[r2SCAN+rVV10] Ge3SiO8 in #71: ΔE_f = -2.15 eV atom⁻¹